Calculated properties

According to PET-OMAD-S+D3(BJ) (machine-learned potential), Ti2Pt2SiGe (P-4m2) ((2,2) superlattice) has a formation enthalpy of -0.92 eV per atom.

According to PET-OMat-S (machine-learned potential), TiNbC (P3m1) has a formation enthalpy of -0.57 eV per atom.